Calculated properties

[DFT-PBE] triclinic GdLu2ScO6 (P-1): formation energy = -3.5 eV per atom
[r2SCAN+rVV10] Bi2Cd3I12 (P622): volume = 63 Å³ per atom
[DFT-PBE] orthorhombic ScTaCrB6 (Pmma): formation energy = -0.7 eV per atom
[DFT-r2SCAN] cubic Laves phase LuAl2: magnetic moment = 0.0 μB per atom